Simulation summary

| formula | functional | VBM of BaZr0.75Ge0.25O3 relative to PbZrO3 [eV] | calculated Eg(BaZr0.75Ge0.25O3) [eV] | calculated Eg(PbZrO3) [eV] |
|---|---|---|---|---|
| BaZr0.75Ge0.25O3/PbZrO3 heterojunction on a (001) PbZrO3 substrate | a dielectric-dependent hybrid+SOC | -1.032 | 5.327 | 3.495 |